Simulation summary

a-InGaZnO4 (cooling rate 270 K/ps), O atom (bonded to 2 Ga; to 1 In and 2 Ga without the defect; 3.45 Å from the defect) at an O vacancy (charge +2; the missing O was bonded to 1 In and 2 Zn; nearest metals Zn at 2.6 Å, Zn at 2.7 Å, In at 3.1 Å, Zn at 3.5 Å and Ga at 3.6 Å) / HSE06 on r²SCAN geometries (remark: such values missed their lab check; a learned potential made the glass; includes a lasting rearrangement of the glass) / ¹⁷O QCC (C_Q): 4.44 MHz